DFT results

Formula & Space group & Case & Method & Remark & Principal titanium-47 hyperfine parameter closest to zero [MHz] & ⁴⁷Ti principal hyperfine coupling constant (intermediate in magnitude) [MHz] & ⁴⁷Ti hyperfine matrix eigenvalue with the largest absolute value [MHz] & a_iso^core(⁴⁷Ti) [MHz] \\
\hline
HfO2 & Pca21 & F on O's site next to Ti on Hf's site, charge -1, spin 1, on the O site with 3 Hf at a mean 2.10 Å, about C1 symmetry, nucleus: Ti with 6 O at 2.16 to 2.39 Å and 1 F at 2.20 Å, part of the defect and with the most spin & HSE06 & transition-metal guests' couplings missed their lab check; much of the isotropic part may be the PAW potential's error; the electron may be partly the host's own; the orbital term is left out, and may be large & 38.5 & 44.6 & 46.7 & 51.9 \\